CCHNCC adsorbate on Ni(111); optB88-vdW//rev-vdW-DF2 (remark: the same calculation in rev-vdW-DF2 missed its lab check); formation energy (against CH4(g), NH3(g) and H2(g)): 6.35 eV
pristine W(100), one impact of a neutral 25 eV He atom, incident along the normal, on a line that passes 1.29 Å from W at the top and 1.64 Å from W at the top, slab at 0 K, at the moment of the greatest force on the projectile; DFT-r2SCAN (remark: not checked against measurements; one trajectory, not a mean); potential energy (relative to the slab at rest and the projectile far away): 18.21 eV